According to HSE06, a (110)-oriented film of Ca₂YZn₃ (~8 Å thick, outermost Ca replaced by Mg) has an electron work function of 3.57 eV.
According to HSE12, the monoclinic RhPtPd₄(001) surface in C2/m, monoclinic (d_slab = 8.4 Å) has an electron work function of 5.20 eV.
At the HSEsol level, a 2D slab of trigonal FeNiTe in P3̄m1, trigonal (2 layers thick) (remark: doubtful: this k-mesh is coarse for a metal) shows an electron work function of 4.57 eV.
According to r²SCAN+SOC, the (001) surface of Nb2Cu in P4/nmm (9.0 Å film) has an electron work function of 3.58 eV.
At the r²SCAN level, the tetragonal HfNb₂VC₄(100) surface in I4/mmm, tetragonal (d_slab = 8.9 Å) (remark: doubtful) shows an electron work function of 3.59 eV.
At the r²SCAN+rVV10 level, the tetragonal Mg₄MnPd₅(110) surface in P4/mmm, tetragonal (d_slab = 8.5 Å) (remark: not the ground state) shows an electron work function of 4.14 eV.
According to MS-PBEl, a 2D slab of orthorhombic Sn₃CuO₄ in Amm2, orthorhombic (2 layers thick) (remark: doubtful) has an electron work function of 4.50 eV.
According to r²SCAN+SOC, the (110) surface of Zr5Mo in P4/mmm (9.3 Å film) has an electron work function of 4.01 eV.
At the PBEsol level, the monoclinic TbTaO₄(010) surface in C2/c, monoclinic (d_slab = 10.9 Å) shows an electron work function of 5.24 eV.
According to PBEsol, the orthorhombic TiNbRu₃Al(010) surface in Amm2, orthorhombic (d_slab = 8.6 Å) has an electron work function of 4.67 eV.
According to r²SCAN+SOC, the orthorhombic PdAg₃(100) surface in Pmmn, orthorhombic (d_slab = 4.7 Å) has an electron work function of 4.72 eV.
According to MS1, the tetragonal ScZrTiAl(100) surface in P4/nmm, tetragonal (d_slab = 6.2 Å) has an electron work function of 3.48 eV.
At the LDA level, the orthorhombic RuRh₅Al₆(001) surface in Immm, orthorhombic (d_slab = 18.9 Å) shows an electron work function of 5.01 eV.
At the HISS level, the (11-20) surface of Zr2Se in P63/mmc (5.2 Å film) shows an electron work function of 3.53 eV.
At the HSE06 level, the (110) surface of RuFeRhGa in F-43m (8.4 Å film) (remark: doubtful) shows an electron work function of 4.55 eV.
At the PBEsol level, the orthorhombic MgSc₂In(110) surface in Pmmm, orthorhombic (d_slab = 7.7 Å) shows an electron work function of 3.95 eV.
At the rev-vdW-DF2 level, a 2D slab of rhombohedral VCl₃ in R3̄, rhombohedral (2 layers thick) shows an electron work function of 5.99 eV.
According to PBEsol, the orthorhombic NbW₂Mo₃(010) surface in Cmmm, orthorhombic (d_slab = 4.7 Å) has an electron work function of 4.07 eV.
According to r²SCAN+SOC, the rhombohedral Pt₇Ag₆(101̄1) surface in R3̄m, rhombohedral (d_slab = 13.5 Å) has an electron work function of 4.73 eV.
According to HSE06, the NaCl-type YS(001) surface (d_slab = 16.4 Å) has an electron work function of 2.18 eV.
According to PBEsol, the orthorhombic YNiAl₃(001) surface in Pnma, orthorhombic (d_slab = 10.6 Å) has an electron work function of 3.00 eV.
At the PBEsol level, the (100) surface of Sc2AlSi2 in P4/mbm (9.8 Å film) shows an electron work function of 3.56 eV.
According to r²SCAN+rVV10, the orthorhombic WInO₄(010) surface in Cmmm, orthorhombic (d_slab = 10.5 Å) has an electron work function of 4.32 eV.
According to r²SCAN, the tetragonal VIr₂(101) surface in I4₁/amd, tetragonal (d_slab = 7.4 Å) (remark: doubtful) has an electron work function of 4.68 eV.
According to r²SCAN+rVV10, the hexagonal SrPtZn(112̄0) surface in P6̄m2, hexagonal (d_slab = 8.6 Å) has an electron work function of 3.21 eV.
According to HSE06, the tetragonal SrRuGe₃(100) surface in I4mm, tetragonal (d_slab = 13.3 Å) has an electron work function of 3.79 eV.
At the rVV10 level, a sheet of GeSbTe3 in R3m (3 layers) (remark: doubtful) shows an electron work function of 5.14 eV.
According to BEEF-vdW, a (110)-oriented film of Sc₃Pd₂Zn (ca. 9 Å thick) has an electron work function of 3.74 eV.
According to PBEsol, the tetragonal ScHfCu(100) surface in P4/nmm, tetragonal (d_slab = 6.3 Å) has an electron work function of 3.43 eV.
According to PBEsol, the tetragonal Ti₂VC₃(100) surface in I4/mmm, tetragonal (d_slab = 6.0 Å) has an electron work function of 3.93 eV.
According to r²SCAN+rVV10, the (10-10) surface of ScCo2 in P63/mmc (4.1 Å film) has an electron work function of 3.17 eV.
At the HISS level, the tetragonal WNi₄(101) surface in I4/m, tetragonal (d_slab = 6.0 Å) shows an electron work function of 4.75 eV.